{"compound": "ZrSiO4", "space_group": "I41/amd", "system": "In on Si's site", "method": "HSE06", "remark": "this charge state isn't settled", "distance from the In atom to its nearest neighbour, O (charge +3) [Å]": 1.96, "displacement of the In atom from the lattice site (charge +3) [Å]": 1.71, "distance from the In atom to its nearest neighbour, O (charge +2) [Å]": 1.92, "displacement of the In atom from the lattice site (charge +2) [Å]": 1.43, "distance from the In atom to its nearest neighbour, O (charge -1) [Å]": 1.94, "displacement of the In atom from the lattice site (charge -1) [Å]": 0.01}
{"compound": "ferroelectric LN", "system": "In substitutional on Nb (InNb)", "method": "HSE06", "remark": "this charge state isn't settled", "distance from the In atom to its nearest neighbour, O (charge 0) [Å]": 2.06, "displacement of the In atom from the lattice site (charge 0) [Å]": 0.10}
{"compound": "Zn2SnO4 (dizinc stannate)", "space_group": "P4122", "system": "In substitutional on Sn (InSn)", "method": "DD-RSH-CAM", "distance from the In atom to its nearest neighbour, O (charge +1) [Å]": 2.07, "displacement of the In atom from the lattice site (charge +1) [Å]": 0.27, "distance from the In atom to its nearest neighbour, O (charge 0) [Å]": 2.08, "displacement of the In atom from the lattice site (charge 0) [Å]": 0.06, "distance from the In atom to its nearest neighbour, O (charge -1) [Å]": 2.09, "displacement of the In atom from the lattice site (charge -1) [Å]": 0.03}